Simulation summary

Q: What does MACE-MPA-0 (machine-learned potential) give for NaLiCo2O4 in P2/m?
A: The arithmetic mean of the Voigt and Reuss shear moduli is 63.17 GPa, the modulus of elasticity (Hill average) is 157.9 GPa, the Poisson's ratio (Hill) is 0.250, the longitudinal sound velocity vl (polycrystalline) is 6.307 km/s, the speed of sound (shear waves, polycrystal) is 3.640 km/s and the Debye temperature ΘD from the average sound velocity is 573.8 K.